First-principles data

Formula; Case; Method; Remark; Stable charge across the gap of amorphous Si3N4 [e]
regular O atom (as a self-trapping site) near the interface of SiO2 on Si3N4; 2.5 Å from interface 1 in a-SiO2, coordinated by 2 Si; r2SCAN; "one site in one model; shallow levels aren't counted"; 0.00